DFT results

Within r2SCAN+rVV10, 6-atom Re cluster on the Ag(111) surface (lowest in energy among the flat-lying isomers) is found to have a closest Re···Re contact within the cluster of 2.25 Å, a nearest-neighbor distance to a surface Ag atom of 2.74 Å, a net Bader charge of the cluster of 0.42 e, a Hirshfeld-partitioned net spin moment on the supported cluster of 4.2 μ_B and an adhesion energy relative to the free cluster frozen in its supported geometry (positive = bound) of 10.18 eV.
Within r2SCAN+rVV10, 6-atom Re cluster on the Pt(111) surface (lowest in energy among the flat-lying isomers) (remark: the program warned about an electronic state) is found to have a closest Re···Re contact within the cluster of 2.31 Å, a nearest-neighbor distance to a surface Pt atom of 2.51 Å, a net Bader charge of the cluster of 2.14 e, a Hirshfeld-partitioned net spin moment on the supported cluster of 1.2 μ_B and an adhesion energy relative to the free cluster frozen in its supported geometry (positive = bound) of 19.67 eV.
Re_3 cluster supported on a MoSe2 monolayer (lowest in energy among the flat-lying isomers) was studied in r2SCAN+rVV10, where its closest Re···Re contact within the cluster equals 2.28 Å, its nearest-neighbor distance to a surface Se atom equals 2.48 Å, its net Bader charge of the cluster equals 0.55 e, its Hirshfeld-partitioned net spin moment on the supported cluster equals 4.2 μ_B and its adhesion energy relative to the free cluster frozen in its supported geometry (positive = bound) equals 2.94 eV.